[r2SCAN+U] triclinic SrCo2(PO4)2 (No. 2): calculated band gap = 3.3 eV
[DFT-HSE06] tetragonal EuFeOsP2 (No. 119): calculated band gap = 0.0 eV
[DFT-HSE06] Na4HfO4 (P-1): calculated band gap = 4.4 eV
[DFT-HSE06] baghdadite (Ca3ZrSi2O9): calculated band gap = 6.3 eV
[DFT-r2SCAN] cubic LiVCoAl (No. 216): calculated band gap = 0.5 eV
[DFT-r2SCAN] cubic ScNbFe4 (No. 216): calculated band gap = 0.0 eV
[DFT-HSE06] monoclinic C15H16FeO2 (No. 4): calculated band gap = 4.9 eV
[DFT-HSE06] tetragonal Rb2NaNiF6 (No. 139): calculated band gap = 2.8 eV
[DFT-HSE06] AgZn2AlTe4 (I-42m): calculated band gap = 2.1 eV
[DFT-r2SCAN] orthorhombic Ni3Rh3Ga2 (No. 47): calculated band gap = 0.0 eV
[DFT-HSE06] Ca2TiTaO6 (C2/m): calculated band gap = 1.6 eV
[r2SCAN+U] BaCuIrO5 (C2/c): calculated band gap = 0.1 eV
[DFT-HSE06] tetragonal Sr4SnS5 (No. 79): calculated band gap = 2.6 eV
[DFT-HSE06] monoclinic Na2Li2PtO4 (No. 12): calculated band gap = 3.1 eV
[DFT-HSE06] monoclinic Cu2CdSnSe2S2 (No. 5): calculated band gap = 0.9 eV
[DFT-r2SCAN] tetragonal Zr10MnBi5 (No. 97): calculated band gap = 0.0 eV